Calculated properties

orthorhombic titania (TiO₂) (space group Cmc2₁) by HSE06+BSE => binding energy E_b of the lowest-energy direct exciton 1.217 eV, energy of the first bright exciton 3.773 eV, 589 nm refractive index with excitonic contributions included 1.918 [measured: TiO2 (anatase, I41/amd): refractive index = 2.55 (powder); TiO2 (rutile, P42/mnm): exciton binding energy = 4 meV]
orthorhombic antimony(III) fluoride (SbF₃) (space group Ama2) by HSE06+BSE => binding energy E_b of the lowest-energy direct exciton 1.065 eV, energy of the first bright exciton 4.851 eV, 589 nm refractive index with excitonic contributions included 1.967 [measured: refractive index = 1.62 (at 589 nm, middle principal value)]